Calculated properties

According to HSE06, Li<sub>2</sub>Ag<sub>3</sub>NaSb<sub>2</sub> in P3m1, No. 156 (remark: doubtful: the cell and its end members may not have kept one structure) has an enthalpy of mixing ΔH<sub>mix</sub> from the P63/mmc end members Na<sub>2</sub>LiSb and Ag<sub>2</sub>LiSb of -0.653 meV per atom.